Simulation summary

Formula & System & Theory & Remark & Result \\
\hline
amorphous InGaZnO4 of low density (4.75 g/cm³) & Ga atom (bonded to 4 O at 1.82 to 1.95 Å), defect-free, quenched sample 6 & LAK on r2SCAN geometries & such values missed their lab check; a learned potential made the glass & ⁷¹Ga QCC (C_Q) -23.0 MHz \\
In-Ga-Zn oxide (amorphous, 1:3:2 metal atomic ratio) & Ga atom (bonded to 4 O; 3.66 Å from the defect) at an O vacancy holding one H (charge -1; as H on metal; the missing O was bonded to 1 In, 1 Ga and 2 Zn; nearest metals Ga at 1.5 Å, Zn at 1.9 Å, Zn at 2.6 Å, In at 2.7 Å and Ga at 3.6 Å) & r2SCAN meta-GGA & such values missed their lab check; a learned potential made the glass; it may ionize in a larger cell; metals trap two of the electrons, and in HSE06 such forms are almost never as stable as charge +1 & ⁷¹Ga QCC (C_Q) -19.0 MHz; EFG tensor asymmetry 0.29 \\